Computed values

clean Ru(0001) vs. SiOCH modelled as methylated a-SiO2 with 2.8 Si-CH3/nm² and 1.4 OH/nm², initial uptake of (1,3-cyclohexadiene)(p-cymene)ruthenium after the inhibitor acetic acid (100 Pa; a full layer wherever it stays), 10 Pa precursor partial pressure by transition-state theory on optB88-vdW//r2SCAN+rVV10 (no better than guessing on published processes) (remark: r2SCAN+rVV10 missed its lab check on sticking probabilities; first steps on ideal surfaces, not a film's selectivity; one patch of a glass that a learned potential made; the slab may have a lower form; this approach missed its lab check on selectivity; uptake on Ru(0001) is rough; uptake on SiOCH is rough) => log10[uptake rate on Ru(0001) / uptake rate on SiOCH] at 150 °C -17.8, log10[uptake rate on Ru(0001) / uptake rate on SiOCH] at 250 °C -13.5